Computed values

formula, space group, case, theory, remark, result
trigonal GaInN2, "P3m1, trigonal", under uniaxial strain of -3% in the [0001] direction, PET-OMAD-S (machine-learned potential), without LO-TO splitting, ω_max(Γ) 655 cm⁻¹
orthorhombic Hg4S3Se, "Pmm2, orthorhombic", -, PET-MAD-S 1.6 (machine-learned potential), -, G_VRH 12.59 GPa; Hill Young's modulus EH 34.94 GPa; Poisson's ratio (Hill) 0.388; aggregate compressional wave velocity VP 3.020 km/s; aggregate shear-wave velocity VS 1.295 km/s; elastic-constant Debye temperature TD 145.2 K